* TaSi₄C₅ (Cm, #8): HISS+SOC calculated energy band gap 0.0 eV
* Zn₂Ti₃Si (P4/mmm, #123), using the Ti₃Zn₂Ga cell parameters: AM05 calculated energy band gap 0.0 eV
* MgPt₇ (Fm-3m, #225): MS2 calculated energy band gap 0.0 eV
* AuAsS (Cm, #8): TM calculated energy band gap 0.0 eV
* beta-PbO2 (P42/mnm), +0.75% uniaxial strain along [100]: r2SCAN+rVV10 calculated energy band gap 0.0 eV [measured: unstrained PbO2 (β, P42/mnm): optical gap 1.7 eV]
* GeSnO4 (Pmmm): MN15-L calculated energy band gap 2.1 eV
* AgScS₂ (P-42₁m, #113): RS-DDH calculated energy band gap 1.5 eV
* MnHf₄ (I4/m, #87), using the Ta₄Mn cell parameters: vdW-DF-cx calculated energy band gap 0.0 eV